First-principles data

We ran PET-MAD-S 1.6+D3(BJ) (machine-learned potential) on Sr2SeSO2 [Cc, No. 9] (biaxially strained by +3% in the (001) plane) and found that its E_strain is 13.90 meV/atom and its mean in-plane stress σ∥ (positive = tensile) is 3.319 GPa.

We ran LDA on Ti2GaAl [P4/mmm, No. 123] ((001)-plane biaxial strain: +2.25%, cell clamped out of plane) and found that its calculated energy gap is 0.00 eV.

When GaAl2Sb3 [I-4m2, No. 119] is calculated with PBE0, the calculated direct gap Eg,dir is 1.904 eV.

When SrSnNb2O6 [P4/mmm, No. 123] is calculated with MACE-MPA-0 (machine-learned potential), the elastic stiffness coefficient c44 is 26.07 GPa, the Poisson's ratio (Voigt–Reuss–Hill average) is 0.373, the longitudinal wave velocity of the polycrystalline aggregate is 6.527 km s⁻¹, the transverse acoustic velocity vT in polycrystalline form is 2.933 km s⁻¹ and the θD from the mean sound velocity is 411.6 K.

When gamma-Ge3N4 [Fd-3m, No. 227] is calculated with WC, the V/N is 10.2 A^3/atom.

When SrFeCO2 [P4/mmm, No. 123] is calculated with PBE, the formation energy per atom is -0.81 eV atom⁻¹.

When AgGaSn2O6 [R3, No. 146] is calculated with SevenNet-0 (machine-learned potential), the lowest optical phonon frequency at Γ (imaginary shown as negative) is 61.48 cm^-1.

We ran HSE06 on MoO2 [P42/mnm, No. 136] (in the PbO2 lattice) and found that its calculated energy gap is 0.00 eV.

When SnSb2O6 [R3] (+1.5% uniaxial strain along [11-20]) is calculated with LDA (remark: doubtful), the hole eff. mass (directional harmonic avg.) is 2.254 m_e.

When Mg2Cd2ZnHgTe6 [C2, No. 5] ((100)-plane biaxial strain: +1%, cell clamped out of plane) is calculated with CHGNet 0.3.0 (machine-learned potential), the E_strain is 1.473 meV/atom and the mean in-plane stress σ∥ (positive = tensile) is 0.650 GPa.

When Ni3AgMg4 [Cmmm, No. 65] is calculated with PET-OMat-S (machine-learned potential), the V/N is 15.1 A^3/atom.

We ran SevenNet-0 (machine-learned potential) on WTi2CrN4 [P-3m1, No. 164] (remark: not the ground state; without LO-TO splitting) and found that its maximum zone-center phonon frequency (no LO-TO splitting) is 743 cm^-1.

When LaCuNCl [R3m] is calculated with PET-MAD-S 1.6 (machine-learned potential), the Hill-averaged shear modulus GH is 11.47 GPa, the Hill-averaged Young's modulus is 32.44 GPa, the elastic stiffness coefficient c11 is 84.42 GPa, the elastic stiffness coefficient c12 is 48.55 GPa, the elastic stiffness coefficient c13 is 44.06 GPa and the elastic stiffness coefficient c33 is 135.2 GPa.

We ran PBEsol on FeGa2Te4 [P-42m, No. 111] (under 3 GPa pressure) and found that its net magnetic moment μ is 0.00 μ_B/atom.

We ran SevenNet-0 (machine-learned potential) on Sc2In2AlN5 [Imm2] and found that its formation energy per atom is -0.85 eV atom⁻¹.

When BaSrZrPbO6 [F-43m, No. 216] is calculated with PBEsol, the lowest optical phonon frequency at Γ (imaginary shown as negative) is -158.1 cm^-1.

When PbZn3Se2Te2 [Cm, No. 8] is calculated with PBEsol, the electron band mass is 0.18 m_e.

We ran PBE+D3 on Sb3AsSe3 [R3m, No. 160] (under uniaxial strain of +2.4% in the [1-100] direction, other dimensions fixed) (remark: doubtful) and found that its electron band mass is 1.32 m_e.

When In3PAs2 [P3m1, No. 156] is calculated with PBEsol, the formation energy per atom is -0.19 eV atom⁻¹.

When YScInN3 [C2/m, No. 12] (under 8 GPa pressure) is calculated with r2SCAN, the electron band mass is 0.43 m_e.

When K2NiF4-type Ca2SiO4 ((110)-plane biaxial strain: +2%, cell clamped out of plane) is calculated with PBEsol (remark: doubtful), the hole eff. mass (directional harmonic avg.) is 1.079 m_e.

We ran HSE06@PBE on SnGeSi4N8 [Pm, No. 6] (biaxially strained by +0.5% in the (001) plane) and found that its calculated energy gap is 3.99 eV.

When a two-dimensional (2D) nanosheet of GaAlO3 is calculated with PBEsol (remark: doubtful), the VBM depth below vacuum is 8.48 eV.

We ran PET-OMat-S (machine-learned potential) on Pb3Mg2S3Se2 [R3m, No. 160] and found that its B0 is 53 GPa.